Computed values

r²SCAN predicts that an In atom (bonded to 4 O; to 5 O without the defect; 2.50 Å from the defect) at an O vacancy (charge +2; the missing O was bonded to 2 In and 1 Ga; nearest metals In at 2.1 Å, In at 2.5 Å, Ga at 2.6 Å, Ga at 3.2 Å and Zn at 3.6 Å) in amorphous InGaZnO4 of low density (5.53 g/cm³) (remark: not checked against measurements; a learned potential made the glass; includes a lasting rearrangement of the glass; without the cell's charged background, about 0.2 eV higher per unit of positive charge; with the core hole its sign may differ) has an initial-state In 1s binding energy relative to the average for indium in the defect-free film of 0.69 eV and an initial-state indium 1s core-electron binding energy minus that of the same atom without the defect of 0.54 eV.